[PBEsol on HSE06 geometries] wurtzite AlN (space group P6₃mc), S on the N site paired with Mg on the Al site, charge +1, spin 1/2, about Cs symmetry, nucleus: S with 3 Al at 2.19 to 2.22 Å and 1 Mg at 2.35 Å, part of the defect, 3.16 Å from the atom with the most spin (remark: the isotropic part lacks core polarization): ³³S hfcc a_iso = 5.94 MHz, ³³S axial hyperfine coupling constant b (where A∥ = a + 2b) = 6.67 MHz
[HSE06] baddeleyite-type HfO₂, Si on the Hf site paired with S on the O site, charge +1, spin 1/2, on the O site with 4 Hf at a mean 2.20 Å, about C1 symmetry, nucleus: S with 1 Si at 2.18 Å, 1 O at 2.35 Å and 3 Hf at 2.57 to 2.76 Å, part of the defect and with the most spin (remark: this charge is never the stable one; the isotropic part lacks core polarization): ³³S hfcc a_iso = 33.7 MHz, ³³S axial hyperfine coupling constant b (where A∥ = a + 2b) = 52.0 MHz
[HSE06] α-quartz SiO₂, S on the O site paired with Mg on the Si site, charge -1, spin 1/2, about C1 symmetry, nucleus: S with 1 Si at 2.08 Å and 1 Mg at 2.53 Å, part of the defect and with the most spin (remark: the isotropic part lacks core polarization): ³³S hfcc a_iso = 25.9 MHz, ³³S axial hyperfine coupling constant b (where A∥ = a + 2b) = 76.8 MHz
[PBEsol on HSE06 geometries] C (space group Fd-3m), Al on C's site next to S on C's site, charge 0, spin 1/2, about Cs symmetry, nucleus: S with 3 C at 1.71 to 1.72 Å and 1 Al at 2.01 Å, part of the defect and with the most spin (remark: the isotropic part lacks core polarization): ³³S hfcc a_iso = 232 MHz, ³³S axial hyperfine coupling constant b (where A∥ = a + 2b) = 15.7 MHz
[DD-PBE0 on HSE06 geometries] BN (space group F-43m), O on N's site next to S on N's site, charge +1, spin 1/2, about Cs symmetry, nucleus: S with 4 B at 1.70 to 1.79 Å, part of the defect, 1.7 Å from the atom with the most spin (remark: this charge is never the stable one; the isotropic part lacks core polarization): ³³S hfcc a_iso = -13.9 MHz, ³³S axial hyperfine coupling constant b (where A∥ = a + 2b) = -0.76 MHz
[DD-PBE0 on HSE06 geometries] 4H-SiC, vanadium on the Si site paired with S on the C site, 4H polytype, charge 0, spin 3/2, on the quasi-cubic site of C and the quasi-cubic site of Si, about Cs symmetry, nucleus: S with 3 Si at 2.17 Å and 1 V at 2.30 Å, part of the defect, 2.3 Å from the atom with the most spin (remark: the isotropic part lacks core polarization): ³³S hfcc a_iso = -8.57 MHz, ³³S axial hyperfine coupling constant b (where A∥ = a + 2b) = -0.20 MHz